First-principles data

Q: What does DFT (r2SCAN) give for tin dissolved at low concentration in Fe2MnAl in I4mm (remark: it replaces Al; with a chemical potential of -0.63 eV for the replaced atom)?
A: The enthalpy of solution from the pure element is 0.48 eV.

Task: estimate the DFT (r2SCAN) result for dilute Ca(Co) in dicobalt boride in I4/mcm (remark: with a chemical potential of 0.0 eV for the replaced atom).
Answer: enthalpy of solution from the pure element 3.66 eV

Task: estimate the DFT (r2SCAN) result for dilute N(O) in rutile-type iridium oxide (remark: with a chemical potential of -1.42 eV for the replaced atom).
Answer: enthalpy of solution from the pure element 0.50 eV

Task: estimate the DFT (r2SCAN) result for aluminum dissolved at low concentration in cubic Ti3Sb (remark: it replaces Sb; with a chemical potential of -1.78 eV for the replaced atom).
Answer: enthalpy of solution from the pure element -0.88 eV

Task: estimate the DFT (r2SCAN) result for dilute Nb(Ta) in hexagonal tantalum diboride (remark: with a chemical potential of -1.32 eV for the replaced atom).
Answer: enthalpy of solution from the pure element -1.58 eV

Task: estimate the r2SCAN+rVV10 result for tin dissolved at low concentration in CaMnBi2 in P4/nmm (remark: it replaces Bi; with a chemical potential of -0.12 eV for the replaced atom).
Answer: enthalpy of solution from the pure element 0.19 eV

Q: What does DFT (r2SCAN) give for manganese dissolved at low concentration in CaGa4 in C2/m (remark: it replaces Ga; with a chemical potential of -0.17 eV for the replaced atom)?
A: The enthalpy of solution from the pure element is -0.16 eV.

Q: What does DFT (r2SCAN) give for ruthenium dissolved at low concentration in L10 iron platinum (remark: it replaces Fe; with a chemical potential of -0.43 eV for the replaced atom)?
A: The enthalpy of solution from the pure element is 0.42 eV.

Task: estimate the DFT (r2SCAN) result for phosphorus dissolved at low concentration in hexagonal Mn3Ge in P63/mmc (remark: it replaces Ge; with a chemical potential of -0.48 eV for the replaced atom).
Answer: enthalpy of solution from the pure element -0.69 eV

Task: estimate the DFT (r2SCAN) result for zinc dissolved at low concentration in δ-AuSn in P63/mmc (remark: it replaces Sn; with a chemical potential of -0.26 eV for the replaced atom).
Answer: enthalpy of solution from the pure element -0.24 eV

Q: What does DFT (r2SCAN) give for a dilute Ir solute in orthorhombic PtSi in Pnma (remark: it replaces Pt; with a chemical potential of -1.38 eV for the replaced atom)?
A: The enthalpy of solution from the pure element is -1.82 eV.

Task: estimate the DFT (r2SCAN) result for a dilute Se solute in C54 TiGe2 in Fddd (remark: it replaces Ge; with a chemical potential of 0.0 eV for the replaced atom).
Answer: enthalpy of solution from the pure element -0.14 eV